First-principles data

Q: What does HSE06+SOC give for InGaAs (12.5% In)/AlAsP (31.25% P) grown on GaAs(001)?
A: The conduction band lineup (AlAs<sub>0.6875</sub>P<sub>0.3125</sub> measured from In<sub>0.125</sub>Ga<sub>0.875</sub>As) is 0.108 eV, the valence band lineup (In<sub>0.125</sub>Ga<sub>0.875</sub>As measured from AlAs<sub>0.6875</sub>P<sub>0.3125</sub>) is 0.733 eV, the calculated band gap E<sub>g</sub> of In<sub>0.125</sub>Ga<sub>0.875</sub>As is 1.09 eV and the calculated band gap E<sub>g</sub> of AlAs<sub>0.6875</sub>P<sub>0.3125</sub> is 1.93 eV.

Q: What does HSE06+SOC give for AlGaAs (6.25% Al)/GaAsP (25% P) grown on In<sub>0.125</sub>Ga<sub>0.875</sub>P(110)?
A: The conduction band lineup (GaAs<sub>0.75</sub>P<sub>0.25</sub> measured from Al<sub>0.0625</sub>Ga<sub>0.9375</sub>As) is 0.112 eV, the valence band lineup (Al<sub>0.0625</sub>Ga<sub>0.9375</sub>As measured from GaAs<sub>0.75</sub>P<sub>0.25</sub>) is 0.129 eV, the calculated band gap E<sub>g</sub> of Al<sub>0.0625</sub>Ga<sub>0.9375</sub>As is 1.38 eV and the calculated band gap E<sub>g</sub> of GaAs<sub>0.75</sub>P<sub>0.25</sub> is 1.62 eV.